Relaxed structures from a DFT study of a Si vacancy near the interface of HfO2/SiO2 on Si(110)

They can include metastable forms and reference structures, such as a clean host or a free molecule. Learned potentials proposed many of the starting structures, and made any amorphous part.

A periodic cell (H8Hf68O260Si243), relaxed in HSE06:
579
Lattice="10.8885 11.549 0 -10.8885 11.549 0 -0.6497 0.8591 35.8661" pbc="T T T"
Si 2.394 5.848 0.207
Si 2.398 17.403 0.206
Si -2.871 5.997 0.327
Si 1.171 7.904 0.34
Si -4.187 7.973 0.303
Si 6.715 7.976 0.313
Si -8.339 9.852 0.308
Si 2.544 9.857 0.261
Si -2.878 17.544 0.325
Si -2.992 10.036 0.36
Si 7.901 10.042 0.388
Si -4.144 15.503 0.396
Si 6.776 15.505 0.407
Si 1.169 19.455 0.357
Si -4.396 11.927 0.547
Si -2.789 13.595 0.544
Si -8.313 13.668 0.52
Si 2.595 13.683 0.489
Si 1.107 3.931 0.581
Si 1.236 11.772 0.575
Si 6.498 11.931 0.565
Si 8.118 13.588 0.595
Si 1.114 15.487 0.566
Si -9.647 11.745 0.728
Si 3.921 5.955 2.115
Si 3.926 17.508 2.115
Si -5.594 7.908 2.228
Si 5.302 7.903 2.223
Si 3.882 9.792 2.241
Si -1.546 5.97 2.308
Si -0.169 7.911 2.303
Si -7.014 9.803 2.288
Si -1.558 9.849 2.283
Si -5.559 15.598 2.317
Si 5.353 15.61 2.315
Si -1.549 17.532 2.304
Si -0.17 19.475 2.32
Si -1.546 21.421 2.322
Si -5.71 11.749 2.43
Si 5.169 11.751 2.43
Si -1.449 13.646 2.438
Si -6.985 13.701 2.438
Si 3.927 13.724 2.404
Si -1.437 2.078 2.496
Si -0.195 4.043 2.488
Si -0.122 11.717 2.464
Si -0.196 15.606 2.466
Si -0.096 0.164 2.691
Si 2.577 5.971 4.134
Si 2.578 17.543 4.133
Si -2.879 5.984 4.236
Si -4.263 7.885 4.185
Si 1.183 7.881 4.225
Si 6.622 7.897 4.197
Si -2.889 9.801 4.223
Si 2.557 9.786 4.21
Si -4.224 15.619 4.245
Si -2.882 17.546 4.231
Si 1.181 19.45 4.244
Si 1.2 4.071 4.347
Si -8.339 9.81 4.276
Si 8 9.821 4.25
Si -4.236 11.729 4.257
Si 1.243 11.729 4.318
Si 6.63 11.73 4.268
Si 7.991 13.646 4.316
Si -8.368 13.679 4.348
Si -2.901 13.667 4.273
Si 2.529 13.707 4.283
Si 1.201 15.641 4.325
Si 6.666 15.608 4.266
Si -9.675 11.724 4.664
Si 3.903 5.96 6.102
Si -5.599 7.881 6.116
Si 5.255 7.876 6.105
Si 3.921 9.804 6.135
Si 5.26 15.617 6.144
Si 3.902 17.537 6.103
Si -1.528 5.972 6.159
Si -0.153 7.881 6.162
Si -6.931 9.812 6.155
Si -1.526 9.802 6.154
Si -5.589 11.742 6.162
Si -0.171 11.737 6.17
Si 5.255 11.743 6.158
Si -6.927 13.677 6.179
Si -1.519 13.676 6.189
Si 3.92 13.685 6.166
Si -5.592 15.612 6.151
Si -0.172 15.619 6.233
Si -1.531 17.54 6.156
Si -0.164 19.455 6.176
Si -1.554 21.366 6.215
Si -1.54 2.108 6.263
Si -0.178 4.043 6.252
Si 10.684 11.726 6.687
Si -4.27 7.885 8.036
Si 6.56 7.852 8.039
Si 1.223 11.74 8.034
Si -2.908 17.528 8.049
Si 2.572 5.937 8.07
Si -2.907 5.977 8.051
Si 1.226 7.885 8.065
Si -8.26 9.842 8.079
Si -2.908 9.803 8.07
Si 2.57 9.812 8.068
Si 7.898 9.766 8.066
Si -4.242 11.747 8.079
Si 6.602 11.746 8.07
Si -8.254 13.667 8.09
Si -2.882 13.674 8.113
Si 2.56 13.685 8.079
Si 7.923 13.708 8.117
Si -4.243 15.594 8.068
Si 1.205 15.61 8.146
Si 6.589 15.626 8.072
Si 2.568 17.535 8.07
Si 1.231 19.496 8.066
Si 1.216 4 8.15
Si -0.19 23.273 9.361
Si -1.484 2.087 9.937
Si -1.47 5.982 9.897
Si -5.634 7.878 9.946
Si -0.191 11.724 9.87
Si -1.477 17.548 9.901
Si -0.155 19.478 9.948
Si -1.539 21.391 9.894
Si 3.899 5.909 10.035
Si -0.142 7.906 9.966
Si 5.215 7.867 9.959
Si -6.956 9.826 10.029
Si -1.532 9.81 9.977
Si 3.891 9.815 10.031
Si -5.6 11.748 9.993
Si 5.236 11.747 9.973
Si -6.968 13.68 10.025
Si -1.481 13.668 10.018
Si 3.874 13.687 10.026
Si -5.571 15.577 10
Si 5.277 15.585 10.012
Si 3.899 17.491 10.033
Si -0.173 4.046 10.054
Si -0.166 15.622 10.071
Si -9.795 11.723 11.433
Si -2.796 5.986 11.783
Si -4.173 7.868 11.763
Si 6.709 7.884 11.75
Si 1.117 11.725 11.755
Si 6.653 11.765 11.827
Si -8.542 13.691 11.788
Si -4.03 15.565 11.795
Si 6.862 15.56 11.771
Si -2.808 17.546 11.785
Si 1.231 19.418 11.849
Si 1.235 7.852 11.872
Si -2.852 9.816 11.936
Si 8.036 9.841 11.867
Si -8.399 9.856 11.904
Si -4.216 11.76 11.876
Si 8.109 13.583 11.912
Si 2.357 13.714 11.855
Si 2.529 5.921 11.981
Si 2.506 9.831 11.966
Si -2.781 13.601 11.978
Si 2.534 17.493 11.981
Si 1.02 4.047 12.103
Si 1.024 15.619 12.122
Si -5.54 15.625 13.492
Si 5.386 15.637 13.507
Si -0.144 23.262 13.485
Si -5.512 8.004 13.639
Si -5.764 11.969 13.606
Si 5.151 11.975 13.587
Si -7.09 13.869 13.555
Si 3.842 13.887 13.587
Si 5.393 8.006 13.654
Si -6.826 9.906 13.692
Si 4.095 9.913 13.723
Si -0.141 11.7 13.699
Si -0.098 19.326 13.745
Si -1.61 5.975 13.787
Si 4.074 5.997 13.774
Si -0.085 7.767 13.777
Si -1.404 9.673 13.836
Si -1.62 17.538 13.784
Si 4.08 17.547 13.775
Si -1.403 21.242 13.754
Si -1.671 1.879 14.03
Si -0.454 3.966 14.116
Si -1.667 13.445 14.101
Si -0.452 15.539 14.133
O -9.682 11.893 14.479
O 1.222 11.845 14.668
H 5.865 12.213 14.842
H -2.601 6.176 14.881
O 6.357 8.341 14.941
O -4.548 8.359 14.92
H -5.095 12.215 14.885
H -2.6 17.758 14.883
O -7.637 14.329 15.076
O 3.308 14.329 15.116
O 0.827 7.789 15.177
O -5.282 15.465 15.157
O 5.647 15.502 15.175
O 0.789 19.335 15.162
O -2.15 20.94 15.201
O 3.512 5.469 15.264
O -2.145 9.316 15.273
O -7.065 9.601 15.309
O 8.275 12.979 15.335
O 3.528 17.02 15.268
O 3.859 9.703 15.351
O -2.646 13.028 15.387
O 0.215 4.199 15.632
O 0.241 15.78 15.637
Si -6.802 15.561 15.805
Si 4.126 15.58 15.827
Si -3.63 9.23 15.912
Si 7.285 9.243 15.9
O -4.035 10.795 16.093
O 6.844 10.794 16.116
Si -9.636 11.57 16.057
Si 1.247 11.519 16.236
O 0.421 21.741 16.204
O 0.426 10.135 16.381
Si 0.863 20.216 16.502
Si 0.923 8.605 16.557
Si -3.264 12.134 16.614
Si 7.641 12.135 16.593
O -8.185 11.367 16.729
Si -7.488 9.905 16.819
Si 3.444 9.896 16.875
O 2.692 11.332 16.918
O -10.337 12.717 16.9
O 0.508 12.684 17.01
Si -0.163 4.461 17.171
O 2.421 8.662 17.162
Si -0.125 16.053 17.175
O 2.337 20.272 17.165
O -1.522 5.337 17.339
O -3.741 8.492 17.329
O 7.229 8.491 17.315
O -1.477 16.938 17.349
O -6.856 15.444 17.393
O 4.062 15.473 17.416
O -4.343 12.966 17.515
O 6.576 12.995 17.49
O -2.092 11.65 17.624
O 8.813 11.659 17.607
O -0.14 19.692 17.629
O -0.036 8.003 17.677
O -0.472 3.116 18.003
O 1.015 5.227 17.974
O -6.432 9.936 18.044
O -0.456 14.719 18.017
O 1.069 16.814 17.961
O 4.523 9.906 18.08
Si 0.509 1.888 18.324
Si 0.485 13.479 18.389
O -3.849 5.888 18.636
O -3.83 17.441 18.62
Si -2.261 5.745 18.693
Si -2.243 17.306 18.699
O -8.941 13.842 18.964
O 1.937 13.868 18.998
O -1.912 7.324 19.126
Si -4.359 13.357 19.094
Si 6.528 13.368 19.076
Hf -4.028 19.492 19.143
Hf -4.037 7.941 19.164
Si -0.408 7.983 19.225
O -1.904 18.879 19.157
Si -0.422 19.588 19.193
O -3.582 14.727 19.325
O 7.313 14.731 19.333
Hf -7.232 15.257 19.314
Hf 3.653 15.27 19.329
Hf -1.752 11.129 19.476
Hf 9.12 11.147 19.468
O -0.067 0.963 19.562
Si 1.224 5.505 19.576
O -6.115 7.935 19.645
Si -6.673 9.508 19.61
Si 4.227 9.484 19.639
O -0.098 12.566 19.629
Si 1.258 17.129 19.561
O 4.783 7.912 19.656
O -5.866 13.604 19.736
O 5.019 13.618 19.719
O 2.809 5.54 19.789
O 7.709 9.635 19.846
O 2.842 17.14 19.805
O -3.157 9.626 19.855
O 7.266 12.172 19.935
O 0.614 18.586 19.902
O 0.564 6.945 19.98
O -0.504 9.424 19.956
O -3.599 12.175 19.953
O -0.526 21.006 19.961
O -1.901 4.996 20.082
O -8.153 9.814 20.125
O 2.737 9.8 20.119
O -1.901 16.537 20.08
O 0.558 4.334 20.464
O 0.573 15.981 20.456
O -5.874 16.344 20.478
O 5.011 16.333 20.502
Hf -3.9 4.56 20.72
O 5.231 10.14 20.716
O -5.639 10.172 20.655
Hf -3.899 16.106 20.712
O -4.201 6.731 21.002
Hf -9.283 13.011 21.04
O -4.183 18.276 20.996
Hf 1.62 13.003 21.059
O -7.889 14.49 21.098
O 3.004 14.496 21.114
Hf 4.505 6.651 21.412
Hf 4.477 18.202 21.398
O -1.846 11.287 21.515
O 9.031 11.308 21.51
Hf -3.973 10.773 21.567
Hf 6.915 10.771 21.57
O -7.724 12.034 21.777
O 3.183 12.03 21.785
Hf -0.798 4.665 21.914
Hf -0.792 16.225 21.914
O 3.099 7.969 22.014
O -10.175 11.202 21.974
O 0.73 11.199 21.977
Hf -6.302 13.649 21.96
Hf 4.596 13.656 21.965
O 3.082 19.523 22.014
O -1.351 7.459 22.099
Hf -8.408 10.002 22.132
Hf 2.494 9.996 22.132
O -4.504 14.618 22.052
O 6.393 14.614 22.056
O -1.336 19.003 22.089
Hf -0.895 9.437 22.223
Hf -0.899 20.993 22.213
O -2.818 5.039 22.511
O -2.814 16.586 22.513
O -3.111 9.219 22.57
O -5.232 12.004 22.613
O 5.668 12.012 22.62
O -3.1 20.764 22.556
O -1.443 2.889 22.699
O -1.437 14.441 22.687
O 1.014 2.15 22.806
O 3.408 5.581 22.779
Hf -3.164 7.133 22.803
O 1.018 13.706 22.808
O 3.397 17.139 22.783
Hf -3.148 18.681 22.796
O 0.953 8.783 22.931
O 0.943 20.34 22.937
O 0.524 5.556 22.966
O 0.517 17.109 22.987
O -5.292 7.405 23.093
O 5.612 7.399 23.093
Hf -0.751 12.434 23.228
Hf 10.138 12.432 23.234
Hf 1.787 6.979 23.438
Hf 1.777 18.537 23.447
O -7.103 10.023 23.747
O -7.133 14.439 23.701
O 3.76 14.446 23.704
Hf -3.312 14.462 23.74
O 3.792 10.019 23.754
Hf 7.574 14.457 23.753
O -1.102 10.496 23.882
O -2.653 12.54 23.87
O 8.239 12.538 23.897
O -1.112 22.042 23.878
O -4.911 16.235 24.447
O 5.974 16.238 24.449
Hf -6.876 16.386 24.519
Hf 4.01 16.395 24.519
Hf -6.014 8.493 24.616
Hf 4.884 8.489 24.616
O -4.61 10.123 24.635
O 6.289 10.122 24.63
Hf -5.919 11.679 24.569
Hf 4.976 11.677 24.57
O -2.565 6.725 24.747
Hf -8.98 13.841 24.724
Hf 1.914 13.846 24.726
O -2.557 18.291 24.749
O 3.337 7.109 24.821
O -4.834 13.419 24.799
O 6.053 13.422 24.808
O 3.327 18.663 24.829
O -10.689 12.696 25.006
O 0.202 12.702 24.999
O 2.092 4.272 25.258
O -7.756 12.329 25.252
O 3.138 12.332 25.251
O 2.091 15.826 25.26
O 0.691 6.795 25.352
Hf -2.614 10.527 25.412
Hf 8.282 10.543 25.418
O 0.683 18.356 25.366
O -2.943 3.525 25.649
O -2.94 15.072 25.64
Hf -3.749 5.45 26.011
O -5.033 7.089 25.998
O -1.204 9.191 25.986
Hf -3.738 16.999 26.006
O -5.027 18.634 25.997
O -1.182 20.771 26.008
Hf -1.089 7.318 26.109
Hf -1.091 18.891 26.123
O -1.984 12.014 26.462
O 8.902 12.025 26.483
O 3.895 5.41 26.648
O -6.394 9.229 26.591
O 4.502 9.225 26.588
O -5.644 11.806 26.633
O 5.251 11.804 26.635
Hf -4.446 13.898 26.741
O 3.893 16.962 26.651
Hf 1.758 5.672 26.796
Hf 6.446 13.896 26.753
Hf 1.754 17.224 26.798
O -9.288 13.6 26.884
O 1.603 13.603 26.879
Hf -0.092 12.073 27.044
O -3.53 9.86 27.086
O 7.36 9.857 27.083
Hf -10.982 12.074 27.06
O -6.477 14.112 27.213
O 4.415 14.109 27.223
O -2.303 6.129 27.32
O -2.303 17.686 27.322
O -9.155 10.836 27.379
O 1.734 10.836 27.371
Hf -7.639 12.353 27.41
Hf 3.251 12.353 27.408
O -4.657 15.827 27.403
O 6.229 15.827 27.411
Hf -6.442 7.339 27.46
Hf 4.454 7.334 27.457
O 0.15 4.679 27.574
O 2.441 7.539 27.6
O 0.145 16.236 27.577
O 2.434 19.089 27.613
Hf -5.187 10.208 27.91
Hf 5.705 10.204 27.91
O -0.132 7.423 27.977
O -0.142 18.986 27.995
Hf 1.116 9.039 28.271
Hf 1.114 20.596 28.289
Hf -6.484 15.737 28.432
Hf 4.401 15.741 28.433
O -0.418 1.766 28.491
O 2.466 4.555 28.469
O -0.491 10.461 28.494
O -4.046 13.178 28.505
O 6.855 13.185 28.52
O -0.423 13.315 28.471
O 2.46 16.104 28.469
O -0.476 22.029 28.532
Hf 1.042 3.054 28.704
Hf 1.035 14.603 28.699
O -5.569 8.511 28.938
O 5.329 8.505 28.935
Hf -1.12 5.677 28.979
O -6.605 11.438 29.015
O 4.284 11.438 29.01
Hf -1.124 17.235 28.986
O -5.985 17.615 29.031
O 4.897 17.62 29.034
O -8.257 13.382 29.268
O 2.626 13.383 29.264
O -2.621 4.606 29.727
O -2.826 11.304 29.686
O 8.067 11.301 29.703
O -2.641 16.186 29.738
Si -1.357 10.662 29.859
Si -1.353 22.213 29.893
Si -3.57 12.712 29.964
Si 7.321 12.709 29.979
O 0.202 4.351 30.14
O 1.741 8.95 30.076
O 0.187 15.894 30.137
O 1.746 20.523 30.093
O -6.221 14.845 30.34
O 4.671 14.85 30.338
O -1.632 9.204 30.401
O -1.632 20.745 30.403
O -1.178 6.755 30.635
Hf -5.54 7.239 30.641
Hf 5.357 7.231 30.638
Hf -6.788 12.688 30.596
Hf 4.099 12.691 30.587
O -2.558 13.756 30.637
O 8.335 13.738 30.674
O -1.168 18.302 30.652
O -0.45 11.52 30.877
O -4.862 12.463 30.893
O 6.023 12.459 30.898
O -0.468 23.054 30.946
O -3.677 7.597 31.019
O -3.671 19.139 31.032
Si -2.712 3.748 31.082
Si -2.724 15.304 31.08
Si -2.112 7.918 31.219
Si -2.107 19.464 31.232
O -6.903 8.407 31.403
O 3.983 8.393 31.386
Si 2.392 8.492 31.501
Si 2.394 20.063 31.52
O 0.434 2.333 31.661
Si 0.057 3.914 31.711
O 0.424 13.885 31.669
Si 0.046 15.465 31.712
Si -5.705 15.602 31.735
Si 5.193 15.608 31.73
O -6.052 17.151 31.709
O 4.835 17.155 31.71
O 1.782 7.058 31.939
O -4.108 15.453 31.89
O 6.791 15.472 31.88
O 1.778 18.629 31.947
O -1.494 4.102 32.113
O 3.295 11.794 32.134
Si -0.219 12.465 32.148
O -1.505 15.648 32.114
O -7.578 11.802 32.163
Si -11.088 12.476 32.19
O 1.106 4.672 32.673
O 1.993 9.533 32.655
O 1.098 16.234 32.664
O 2 21.103 32.681
O -1.921 8.298 32.779
O -1.917 19.856 32.79
O -6.471 14.682 32.853
O 4.446 14.679 32.852
O -1.605 12.662 32.952
O 9.343 12.71 33.044
Si 2.283 11.04 33.145
O 0.866 11.803 33.126
Si 1.283 6.203 33.203
Si -8.589 11.056 33.184
O -9.997 11.838 33.176
Si 1.281 17.762 33.203
O -0.188 6.611 33.699
O -0.187 18.168 33.708
Si -1.319 7.666 34.112
Si -1.321 19.219 34.123
O 2.264 6.41 34.497
Si -1.929 12.701 34.526
Si -6.543 14.614 34.481
Si 4.379 14.62 34.48
O 2.267 17.968 34.495
Si 8.969 12.687 34.604
O 2.744 10.933 34.708
O -8.144 10.947 34.753
O -2.474 6.887 34.926
O -2.72 11.335 34.92
O 8.127 11.33 34.914
O -2.478 18.429 34.925
H -5.733 8.79 34.976
O -0.632 8.823 35.014
H 5.174 8.826 34.981
O -5.846 13.248 35.022
O 5.056 13.25 35.034
O -2.745 14.04 34.95
O 8.175 14.046 35.007
O -8.081 14.593 34.982
O 2.836 14.63 34.961
O -5.792 15.963 34.998
O 5.147 15.958 34.997
O -0.639 20.372 35.034
H -0.487 4.613 35.31
O -0.513 12.797 35.255
H -0.479 16.171 35.295
O -0.577 1.139 35.465
